DFT results

As interface diffusion at the Rh(111) ∥ α-Al2O3(0001) CSL interface (Al-terminated), commensurate 3:1 interface supercell, rotated 30°, Al2O3 strained -2.2%/-2.2% by GGA-PBEsol (remark: the same calculation in r2SCAN missed its lab check; an idealized interface; the cell's two interfaces act on each other across the thin layer) -> energy of the substitutional As above the most stable state of As there 0.00 eV, energy of the pair of substitutional As and a vacancy on Rh sites above the most stable state of As there 0.18 eV